LAK run on tetragonal ordered Hf₀.₂₅Zr₀.₅Ti₀.₂₅SiO₄ (P4̄m2, No. 115) finished: strong-absorption edge at α = 10 × 10⁴ cm⁻¹ = 3.936 eV, reflectance at 589 nm = 11.99 %, index of refraction n for 589 nm light = 2.060, k at 589 nm = 0.000, index of refraction n for 193 nm light = 2.233, k at 193 nm = 0.536
DFT-LDA run on tetragonal PuPt₂Si₂(100) slab (P4/nmm, No. 129), 6.3 Å thick film (remark: not the ground state) finished: electronic density of states near the Fermi level (within about 0.2 eV) = 2.475 states/eV per atom, degree of spin polarisation around EF = 75.62 %, maximum site-projected spin moment = 5.147 μ_B
GGA-PBEsol run on monoclinic Mg₂ZnNiO₄ (Pm, No. 6) (remark: doubtful: the cell and its end members may not have kept one structure) finished: E_mix (ref. MgZnO₂ and MgNiO₂, both P3m1) = 62.45 meV/atom
r2SCAN+rVV10 run on TiCuGeSi (P4/nmm), (100) surface, 3.6 Å film finished: work function = 4.10 eV